With WC, we obtain for MoCuAl2 (P4/mmm) a magnetic moment per atom of 0.1 Bohr magnetons per atom.
With SCAN+rVV10, we obtain for Ti2GaN MAX phase an electronic density of states near the Fermi level (within about 0.2 eV) of 0.405 states/eV per atom.
With HSE, we obtain for Ba3GaO5 (I4/mcm) an electronic density of states near the Fermi level (within about 0.4 eV) of 0.740 states/eV per atom.
Calculations on YAu2 (I4/mmm) with DFT-LDA yield a θD from elastic constants of 227.6 K.